crystal	symmetry	system	method	remark	²⁹Si principal hyperfine coupling constant (smallest in magnitude) [MHz]	intermediate-magnitude principal value of the ²⁹Si hyperfine tensor [MHz]	largest-magnitude principal value of the ²⁹Si hyperfine tensor [MHz]
HfZrO4 (HZO)	No. 7	complex of Sr at the Hf position and Si at the Hf position (SrHf–SiHf), polar orthorhombic phase, Hf and Zr in alternate (001) planes, charge -1, spin 1/2, about C1 symmetry, nucleus: Si with 4 O at 1.66 to 1.68 Å, part of the defect, 3.02 Å from the atom with the most spin	DFT-HSE06	this charge is never the stable one; the isotropic part lacks core polarization	13.5	15.0	15.5
4H-SiC	P63mc	interstitial Mo, 4H polytype, charge +2, spin 1, about Cs symmetry, nucleus: Si with 4 C at 1.77 to 2.07 Å and 1 Mo at 2.20 Å, 2.2 Å from the atom with the most spin	DFT-HSE06	the ground state is unsure; the isotropic part lacks core polarization	10.9	13.1	13.3
β-silicon nitride	No. 176	complex of Ge at the Si position and B at the Si position (GeSi–BSi), charge 0, spin 1/2, about Cs symmetry, nucleus: Si with 4 N at 1.73 to 1.76 Å, 3.22 Å from the atom with the most spin, mean of 2 alike	DFT-HSE06	the isotropic part lacks core polarization	3.36	4.98	5.12
alpha-quartz silica	No. 154	Re at the Si position (ReSi), charge 0, spin 1/2, about C2 symmetry, nucleus: Si with 4 O at 1.60 to 1.63 Å, 3.13 Å from the atom with the most spin, mean of 2 alike	DFT-HSE06	the isotropic part lacks core polarization	-2.78	-3.30	-5.49
diamond cubic Si	Fd-3m	B on Si's site next to Se on Si's site, charge 0, spin 1/2, about Cs symmetry, nucleus: Si with 4 Si at 2.36 to 2.37 Å, 5.87 Å from the atom with the most spin, mean of 2 alike	DFT-HSE06	probably depends on the cell's size; the isotropic part lacks core polarization	-15.2	-15.2	-16.4
sinoite (disilicon dinitride oxide)	-	complex of B at the Si position and Al at the Si position (BSi–AlSi), charge +1, spin 3/2, about C1 symmetry, nucleus: Si with 1 O at 1.60 Å and 3 N at 1.70 to 1.77 Å, 3.45 Å from the atom with the most spin	DFT-HSE06	the isotropic part lacks core polarization	8.66	8.93	9.41